Simulation summary

* monoclinic ZrO2 (space group P21/c), Ca on Zr's site next to N on O's site, charge +2, spin 1/2, on the O site with 3 Zr at a mean 2.09 Å, about C1 symmetry, nucleus: Zr with 7 O at 2.04 to 2.32 Å, 3.12 Å from the atom with the most spin: r²SCAN on HSE06 geometries (remark: the isotropic part is numerically unsure by about 3 MHz; the isotropic part lacks core polarization; in a test radical the isotropic part was over 25% off the all-electron value) ⁹¹Zr isotropic hyperfine coupling constant -14.6 MHz